First-principles data

polar orthorhombic HfO$_2$ in Pca2$_1$, no. 29, Sr$_{Hf}$-Sr$_{Hf}$ pair, charge 0, spin 1, about C1 symmetry, nucleus: O with 1 O at 1.46 Å, 2 Hf at 2.09 to 2.56 Å and 2 Sr at 2.39 to 2.48 Å, part of the defect, 3.35 Å from the atom with the most spin / PBEsol on HSE06 geometries (remark: the electron may be partly the host's own) / isotropic hyperfine interaction with the oxygen-17 nucleus: 0.12 MHz / axial component of the ¹⁷O hyperfine tensor, (A∥ − A$_{iso}$)/2: -0.82 MHz / e²qQ/h for ¹⁷O: -18.1 MHz / ∫(ρ↑ − ρ↓) dV over the atom's Voronoi cell: 0.008 electrons